Simulation summary

SiI₃CH₃(ads) → CH₃(ads) + SiI₃(ads) on Cu(111) by harmonic transition-state theory on rev-vdW-DF2 (remark: this method missed its lab check on barriers; the path may rise further; only an estimate, as no saddle converged; further bonds break past the saddle) → lg(k_fwd/s⁻¹) at 200 °C 11.6, lg(k_fwd/s⁻¹) at 300 °C 11.7, lg(k_fwd/s⁻¹) at 400 °C 11.7, lg(k_rev/s⁻¹) at 300 °C, site-normalised, unit coverages 10.0, reactive sticking coefficient at 300 °C (log10) 0.0
gallium arsenide, vacancy on the gallium sublattice (VGa), net magnetization 3 μB (q = 0), 2 μB (q = -1) by HSE06 + one-dimensional multiphonon theory (remark: the spin is unsure; from an extrapolated curve; near or past the s-wave limit, so it only shows fast capture; such values missed their lab check badly, and real capture can be far faster) → σp (direct multiphonon, 300 K, q = -1) 5.8e-13 cm², σp (direct multiphonon, 150 K, q = -1) 1.4e-12 cm², σp (direct multiphonon, 450 K, q = -1) 3.3e-13 cm², hole capture coefficient Cp at 300 K by direct multiphonon capture, initial charge state -1 8.8e-06 cm³/s, apparent activation energy Eσ for hole capture at charge -1, from the cross-section near 300 K -0.04 eV
gaseous GaH2(NEtMe)⁺, doublet, cation of: (ethylmethylamido)dihydridogallium by ωB97X-D3(BJ) → ZPVE 3.343 eV
N_O in amorphous In-Ga-Zn-O (In:Ga:Zn = 2:2:1), O site originally coordinated by two Ga at 1.83 and 1.99 Å and one In at 2.14 Å by DD-PBE0 (remark: a learned potential made the glass; not checked against measurements, and a related check on crystals missed; a single hole may be bound too weakly; one site in one model) → trap depth Ec − Et (0/+) 1.75 eV, trap depth Ec − Et (−/0) 0.98 eV, trap level Et − Ev (0/+) 1.62 eV, trap level Et − Ev (−/0) 2.40 eV
fluorinated monoclinic ZrO2(001), with 7.5 bridging F per nm², recoil ejection of F from the surface, kick along the outward normal to the F atom, which has 2 F-Zr bonds to the surface and is outermost, 1.07 nm² cell at 0 K by r2SCAN molecular dynamics (remark: not checked against measurements; the fragment may still share charge with the slab where its flight was stopped; from the kinematics of one elastic head-on hit from behind, so not a sputtering threshold) → He ion energy required to give the threshold recoil in a head-on elastic collision 14.0 eV, Ne ion energy required to give the threshold recoil in a head-on elastic collision 8.03 eV, Ar ion energy required to give the threshold recoil in a head-on elastic collision 9.19 eV, Kr ion energy required to give the threshold recoil in a head-on elastic collision 13.3 eV, Xe ion energy required to give the threshold recoil in a head-on elastic collision 18.2 eV, critical electron-beam energy for recoil ejection 65.3 keV
gas-phase dissociative electron attachment e⁻ + MoMeF → MoF + CH3⁻ by CCSD(T)//ωB97X-D3(BJ) (remark: not checked against measurements) → thermochemical threshold Eth(0 K) 2.37 eV
H-terminated Si(111) (one H per top Si atom) with 1.7 HCl per nm² adsorbed, 1.15 nm^2 surface supercell by r2SCAN+rVV10 (remark: a rebuilt layer, which a real surface needn't reach; from a provisional projection) → ⟨ICOHP⟩ of intact Si–Si back bonds prior to surface modification (lifted surface Si bearing 1 added H) -5.55 eV, mean ICOHP of the surviving back bonds to silicon after modification, for a lifted surface silicon atom bonded to 1 of the added hydrogen atoms -5.53 eV
iridium in No. 225, vacancy-mediated migration of cobalt, occupying the Ir lattice site, associated with a missing Ir atom by RPBE on r2SCAN geometries → magnetic moment of the cobalt atom in the minimum-energy configuration 1.25 μ_B